Calculated properties

In the lab, Gd4GaSbS9 (Aea2) shows a band gap of 2.41 eV (orthorhombic). Within optB88-vdW, Gd4GaSbS9 (space group Aea2) is found to have a calculated band gap of 1.4 eV. Experiment gives Cs2ZnGe3Se8 (P212121) a band gap of 2.31 eV (orthorhombic). Within DFT-HSE06, Cs2ZnGe3Se8 (space group P212121) is found to have a calculated band gap of 2.5 eV. Experiment gives Na2In2GeSe6 (Cc) a band gap of 2.47 eV (monoclinic). Within HSE06 with spin-orbit coupling, Na2In2GeSe6 (space group Cc) (on the r2SCAN+rVV10 structure) is found to have a calculated band gap of 2.3 eV. yellow-phase CsSnI3 (space group Pnma) (on the r2SCAN+rVV10 structure) was studied in an optimally tuned hybrid with spin-orbit coupling, where its calculated band gap equals 3.3 eV. Measurements on ZnO (P63mc) find a band gap of 3.37 eV (wurtzite). Within vdW-DF2, zincite (ZnO) is found to have a calculated band gap of 0.7 eV. KY(TeO3)2 (space group Pnma) (on the r2SCAN structure) was studied in B3LYP, where its calculated band gap equals 4.7 eV. orthorhombic CaZrO3 was studied in PBE0, where its calculated band gap equals 6.4 eV. Experiment gives K4Nb6O17 (Pna21) a band gap of 3.4 eV (layered structure). K4Nb6O17 (space group Pna21) (on the r2SCAN structure) was studied in PBE0, where its calculated band gap equals 5.1 eV. Within r2SCANh, RbY(TeO3)2 (space group Pnma) (on the r2SCAN structure) is found to have a calculated band gap of 4.2 eV. Measurements on Ba2BiInS5 (Cmc21) find a band gap of 1.55 eV. Within DFT-HSE06, Ba2BiInS5 (space group Cmc21) is found to have a calculated band gap of 2.3 eV. Within PBE0, KZn4(BO3)3 (space group P2/c) (on the r2SCAN structure) is found to have a calculated band gap of 5.5 eV. Experiment gives CdFe2O4 (Fd-3m) a band gap of 2.3 eV (n-type electrode). spinel CdFe2O4 (on the r2SCAN+U structure) was studied in HLE17, where its calculated band gap equals 1.6 eV.